First-principles data

formula	space group	system	method	remark	average electron effective mass [m_e]	experiment
ordered BiSbS<sub>1.5</sub>Se<sub>1.5</sub>	Pmc2<sub>1</sub>	ultrathin sheet, 1L	r2SCAN+D3(BJ)+SOC	doubtful: this method may have relaxed the cell to another structure than the given one	0.22	-
S<sub>4</sub>Se<sub>2</sub>SnW<sub>2</sub>	Cm	-	DFT (LDA)	doubtful	0.51	-
AsP<sub>5</sub>	Cm	ultrathin sheet, thickness of 3 layers	rev-vdW-DF2	-	0.17	-
Mo2S2SeTe	C2/m	sheet, 2 layers	r2SCAN+rVV10	-	0.60	-
PtSe<sub>4</sub>Te	P-1	ultrathin sheet, thickness of 2 layers	r2SCAN+D3(BJ)	-	0.43	-
Hf<sub>2</sub>O<sub>12</sub>Y<sub>4</sub>Zr	P1	-	DFT-PBEsol	doubtful	1.81	-
ordered Ga<sub>0.2</sub>Al<sub>0.8</sub>N	I-4	-	DFT-PBEsol	doubtful	0.37	-
zinc silicon phosphide	C2	-	GLLB-SC	-	0.39	ZnSiP2 (I-42d): electron mass = 0.11 m_e (300 K, Hall effect)
MgPb<sub>3</sub>S<sub>2</sub>SeTe	P1	-	DFT-PBEsol	-	0.23	-
CdMgTe<sub>6</sub>Zn<sub>4</sub>	Cm	-	DFT-PBEsol	-	0.09	-
wurtzite InAs	P63mc	-	HISS	-	0.05	InAs (zincblende, F-43m): electron mass = 0.024 m_e
ordered Cd<sub>0.6</sub>Zn<sub>0.4</sub>S<sub>0.6</sub>Te<sub>0.4</sub>	Cm	-	vdW-DF2	-	0.07	-
Sn3PtS8	P-3m1	-	HSE06+D3	-	1.04	-
GaNbO<sub>6</sub>Sr<sub>2</sub>	I4/m	-	DFT-r2SCAN	doubtful	1.46	-
ordered CsRb<sub>2</sub>Au<sub>3</sub>Sb<sub>0.5</sub>As<sub>1.5</sub>	Pm	-	DFT-PBEsol	-	0.28	-
CaS<sub>5</sub>Sn<sub>2</sub>	Pmmn	-	rVV10	-	0.25	-
mercuric iodide	I4<sub>1</sub>/amd	ultrathin sheet, 1L	HISS	-	0.42	-
ordered Hg<sub>0.5</sub>Zn<sub>0.5</sub>S	Pmc2<sub>1</sub>	-	DFT-r2SCAN	-	0.12	-
As2OSeS	C2/m	-	DFT (LDA)	-	0.35	-
Bi<sub>5</sub>SbSe<sub>3</sub>Te<sub>6</sub>	Cm	-	DFT (LDA)	doubtful: the gap is so narrow that the bands may be inverted	0.10	-
Cd4AtCl7	P1	-	DFT-r2SCAN	-	0.43	-
AtNTh	P4/nmm	ultrathin sheet, thickness of 3 layers	r2SCAN+rVV10	-	0.54	-
ZrHgS2	R-3m	-	DFT-r2SCAN	-	0.38	-
PtS<sub>6</sub>SnZr	Cm	-	HSE03	-	0.96	-